Simulation summary

Within mTASK, a Ti_Pd (q = 0) center in TiPdPb (F-43m, #216) (24-atom cell) (remark: doubtful: the moment doesn't fit the electron count, so bands are partly filled on this k-mesh) is found to have a net spin moment of the cell of 5.801 μB and a largest spin moment on one atom of 1.676 μB.

Within r²SCAN, a Heᵢ (q = 0) center in LiRuF₆ (P312, #149) (24-atom cell) is found to have a net spin moment of the cell of 9 μB and a largest spin moment on one atom of 2.171 μB.